Simulation summary

## MeSH adsorbed on bare Si(100), with buckled dimers (p(2×2)), coverage 0.85 per nm², reacted: split into CH3S (on Si) and H (on Si), 1 S-H bond opened
RPBE-D3//r²SCAN+rVV10 results
remark: the same calculation in r2SCAN+rVV10 missed its lab check; other products may be lower
reactive adsorption energy from the gas (negative if exothermic): -2.39 eV

## SiCl2 adsorbed on hydroxylated monoclinic HfO2(-111), with 2.3 terminal OH and 2.3 bridging OH per nm², coverage 0.76 per nm², reacted: split into SiCl (on Hf and O) and Cl (on Hf), 1 Si-Cl bond opened
rev-vdW-DF2//r²SCAN+rVV10 results
remark: not checked against measurements; other products may be lower
reactive adsorption energy from the gas (negative if exothermic): -2.61 eV

## Cl2 adsorbed on W(110)-(2×1)-O with 0.5 ML O in threefold hollows, coverage 0.88 per nm², reacted: split into 2 × Cl (on W), 1 Cl-Cl bond opened
r²SCAN+rVV10 results
remark: not checked against measurements
reactive adsorption energy from the gas (negative if exothermic): -5.39 eV

## MoCl5 on hydroxylated α-Al2O3(0001) with 15.3 bridging OH per nm², coverage 0.73 per nm², reacted: MoOHCl5 (with OH from the surface, unbound)
r²SCAN+rVV10 results
remark: not checked against measurements; other products may be lower
reactive adsorption energy from the gas (negative if exothermic): -1.28 eV